With DFT-PBE, we obtain for Pb1 Se3 Zn2 (Immm, No. 71) (in the unit cell of HgZn2Se3) an electronic density of states near the Fermi level (within about 0.2 eV) of 0.166 states/eV per atom.
With DFT-r2SCAN, we obtain for K1 Nb2 O6 Sc1 (Amm2, No. 38) (in the unit cell of KScTi2O6) an electronic density of states near the Fermi level (within about 0.2 eV) of 0.306 states/eV per atom.
With r2SCAN+rVV10, we obtain for Ge1 Mo1 Si1 (Cmcm, No. 63) (remark: doubtful) an electronic density of states near the Fermi level (within about 0.2 eV) of 0.095 states/eV per atom.
Calculations on Co2 Ni1 Si6 (P-3m1, No. 164) (-1.2% (0001) biaxial strain) with DFT (LDA) yield an electronic density of states near the Fermi level (within about 0.2 eV) of 0.237 states/eV per atom.
With DFT-r2SCAN, we obtain for Au1 Cu3 In2 (P-6m2, No. 187) an electronic density of states near the Fermi level (within about 0.2 eV) of 0.198 states/eV per atom.
With PBE+D3(BJ), we obtain for MoReP2Cl2 (P-6m2) an electronic density of states near the Fermi level (within about 0.2 eV) of 0.858 states/eV per atom.
Calculations on a sheet of Mo1 Re1 S4 (+1.5% in-plane biaxial strain) with DFT-PBEsol yield an electronic density of states near the Fermi level (within about 0.2 eV) of 0.546 states/eV per atom, a ΔE vs. the undeformed cell of 4.250 meV per atom and an average in-plane stress σ_2D (+ tensile, − compressive) of 1.555 N/m.
Calculations on Hf1 S4 Sn1 (Cmmm, No. 65) (-0.8% (001) biaxial strain) with DFT-PBEsol yield an electronic density of states near the Fermi level (within about 0.2 eV) of 0.082 states/eV per atom, a ΔE vs. the undeformed cell of 1.232 meV per atom and an average in-plane normal stress (+ tensile, − compressive) of -1.035 GPa.
With DFT-PBE, we obtain for Hf3 N4 Nb1 (C2/m, No. 12) an electronic density of states near the Fermi level (within about 0.2 eV) of 0.316 states/eV per atom.
Calculations on alpha-tantalum (under 2 GPa) with DFT-PBEsol yield an electronic density of states near the Fermi level (within about 0.2 eV) of 1.292 states/eV per atom, a mean carrier speed at the Fermi energy of 6.197 10⁵ m/s and a melting point of 3112 K. In the lab, Ta (cubic, Im-3m) at ambient pressure shows a melting point of 2996 °C.
Calculations on LuIn3 (Pm-3m) (on the lattice of LaIn3) with DFT-PBE (remark: doubtful) yield an electronic density of states near the Fermi level (within about 0.2 eV) of 0.418 states/eV per atom and a mean carrier speed at the Fermi energy of 7.984 10⁵ m/s.
Calculations on Al1 Ta1 W4 Zr2 (P4/mmm, No. 123) with DFT-PBE yield an electronic density of states near the Fermi level (within about 0.2 eV) of 1.048 states/eV per atom.
Calculations on MnPdTi2O6 (R3) (on the lattice of MnNiTi2O6) with DFT-PBEsol yield an electronic density of states near the Fermi level (within about 0.2 eV) of 0.322 states/eV per atom, a spin polarisation of the electronic states near the Fermi level of 97.92 % and a maximum atom-resolved spin moment of 3.761 μ_B.
With PBE+D4, we obtain for O1 Sb2 Te2 (P4/nmm, No. 129) (remark: doubtful) an electronic density of states near the Fermi level (within about 0.2 eV) of 0.087 states/eV per atom.
Calculations on Ta1 V2 W3 (Cmmm, No. 65) (-0.75% [100] uniaxial strain) with DFT (LDA) yield an electronic density of states near the Fermi level (within about 0.2 eV) of 0.763 states/eV per atom, a ΔE vs. the undeformed cell of 0.665 meV per atom and a stress along the uniaxial loading direction (positive for tension) of -2.045 GPa.
Calculations on Co3 Ge2 Ru1 Si2 (Cm, No. 8) with LDA (VWN) yield an electronic density of states near the Fermi level (within about 0.2 eV) of 0.585 states/eV per atom.